Computed values

Calculations on V₄Re₃ (space group I4/mmm, #139) with OFR2 (remark: doubtful: it includes the strain energy of another functional's geometry) yield a ΔE_f of -0.3 eV atom⁻¹.

Calculations on BaTa₂As₂O₁₁ (space group R3̄m, #166) with PBEsol yield a ΔE_f of -2.3 eV atom⁻¹.

With LDA, we obtain for Sn₄BiAs₂ (space group P1, #1) (remark: doubtful: it includes the strain energy of another functional's geometry) a ΔE_f of 0.0 eV atom⁻¹.

Calculations on hydrogen iodide (HI) (space group Pnma, #62) with BEEF-vdW yield a ΔE_f of -0.1 eV atom⁻¹.

With MACE-MPA-0 (machine-learned potential), we obtain for HfZrCuAgSn₄ (space group Pmm2, #25) a ΔE_f of -0.2 eV atom⁻¹.

Calculations on C₁₀H₁₂As₂O₄ (space group P1̄, #2) with r2SCAN+D3(BJ) yield a ΔE_f of -0.3 eV atom⁻¹.

With PET-OMat-S (machine-learned potential), we obtain for Hf2Pd2SiGe3 (space group Amm2) a ΔE_f of -0.4 eV atom⁻¹.

Calculations on TiSi₄C₅ (space group R3m, #160) with r²SCAN yield a ΔE_f of -0.3 eV atom⁻¹.

Calculations on SrCdW₂O₈ (space group I4̄, #82) with PBEsol yield a ΔE_f of -2.3 eV atom⁻¹.

With PBEsol, we obtain for La2IrO5 (space group I4/m) a ΔE_f of -2.5 eV atom⁻¹.

With LDA, we obtain for Co₃P₄ (space group Immm, #71) (remark: doubtful: it includes the strain energy of another functional's geometry) a ΔE_f of -0.2 eV atom⁻¹.

With PBEsol, we obtain for MnIr₄CuCd₂ (space group P4/mmm, #123) (remark: doubtful: it relaxed to a cell whose proportions differ from the given one's by over 8%) a ΔE_f of 0.3 eV atom⁻¹.